According to r2SCAN+rVV10 with HSE06 band edges, KTbS<sub>2</sub>(0001) on a SrO<sub>2</sub>(001) substrate (remark: 4f levels left out) has a valence band offset (KTbS<sub>2</sub> relative to SrO<sub>2</sub>) of 3.45 eV and a conduction band offset (KTbS<sub>2</sub> relative to SrO<sub>2</sub>) of 1.88 eV.